{"compound": "chalcopyrite CdGeP₂", "space_group": "I4̄2d", "method": "PET-MAD-S 1.6+D3(BJ) (machine-learned potential)", "bulk elastic modulus [GPa]": 72}
{"compound": "rhombohedral ZnCd₃MgTe₅", "space_group": "R3m", "method": "PET-OMat-S+D3(BJ) (machine-learned potential)", "bulk elastic modulus [GPa]": 40}
{"compound": "monoclinic KRbSb₂S₄", "space_group": "C2", "method": "DFT (PBEsol)", "bulk elastic modulus [GPa]": 16}
{"compound": "monoclinic NbHfLaN₃", "space_group": "P2₁/m", "method": "SevenNet-l3i5 (machine-learned potential)", "bulk elastic modulus [GPa]": 195}
{"compound": "monoclinic HfCu₂Sr₂Se₅", "space_group": "C2/m", "method": "PET-OMat-S (machine-learned potential)", "bulk elastic modulus [GPa]": 46}
{"compound": "cubic Ni₂As", "space_group": "Fm3̄m", "method": "MACE-MPA-0 (machine-learned potential)", "bulk elastic modulus [GPa]": 153}
{"compound": "rhombohedral Bi₃Zn₂Mg₂K", "space_group": "R3̄m", "method": "PET-OMat-S (machine-learned potential)", "bulk elastic modulus [GPa]": 23}
{"compound": "tetragonal Zr₆HfN₇", "space_group": "I4/mmm", "method": "PET-OMAD-S (machine-learned potential)", "bulk elastic modulus [GPa]": 246}
{"compound": "orthorhombic B₃AlNAs₃", "space_group": "Amm2", "method": "DFT (r2SCAN)", "bulk elastic modulus [GPa]": 141}
{"compound": "orthorhombic Pb₃SnNb₂", "space_group": "Fdd2", "method": "DFT (PBEsol)", "bulk elastic modulus [GPa]": 97}
{"compound": "monoclinic HgZn₂MgSTe₃", "space_group": "Pm", "method": "DFT (PBEsol)", "bulk elastic modulus [GPa]": 47}
{"compound": "CoCu2Al4", "space_group": "R-3m", "method": "DFT (PBEsol)", "bulk elastic modulus [GPa]": 124}
{"compound": "Sn4TeS7", "space_group": "Fmm2", "method": "r²SCAN+D3(BJ)", "bulk elastic modulus [GPa]": 27}
{"compound": "RbAlO2", "space_group": "I-42d", "method": "DFT (PBEsol)", "bulk elastic modulus [GPa]": 73}
{"compound": "hexagonal AuYSi", "space_group": "P6̄m2", "method": "DFT (PBEsol)", "remark": "doubtful: it relaxed to a cell whose proportions differ from the given one's by over 8%", "bulk elastic modulus [GPa]": 94}
{"compound": "tetragonal Sn₂PtIrMn₂", "space_group": "P4̄m2", "method": "PET-OMat-S (machine-learned potential)", "bulk elastic modulus [GPa]": 109}
{"compound": "monoclinic InHf₂", "space_group": "P2₁/m", "method": "DFT (r2SCAN)", "bulk elastic modulus [GPa]": 110}
{"compound": "triclinic Ga₂ZnS₂Se₂", "space_group": "P1", "method": "DFT (r2SCAN)", "bulk elastic modulus [GPa]": 49}
{"compound": "monoclinic Bi₃Ga₂AlCd₃Te₃", "space_group": "Cm", "method": "DFT (r2SCAN)", "bulk elastic modulus [GPa]": 41}
{"compound": "Ta2W5", "space_group": "C2/m", "method": "PET-OMAD-S (machine-learned potential)", "bulk elastic modulus [GPa]": 258}
{"compound": "tetragonal ordered Ta₀.₂₅Nb₀.₇₅Sn₂", "space_group": "P422", "method": "PET-OMat-S (machine-learned potential)", "bulk elastic modulus [GPa]": 87}
{"compound": "monoclinic AuCu₃Rb₄O₈", "space_group": "Cm", "method": "MACE-MPA-0 (machine-learned potential)", "bulk elastic modulus [GPa]": 35}
{"compound": "tetragonal Sn₆Fe₄Y", "space_group": "I4̄2m", "method": "MACE-MPA-0 (machine-learned potential)", "bulk elastic modulus [GPa]": 83}
{"compound": "rhombohedral BaB₂GeO₆", "space_group": "R3̄", "method": "HSE12", "bulk elastic modulus [GPa]": 125}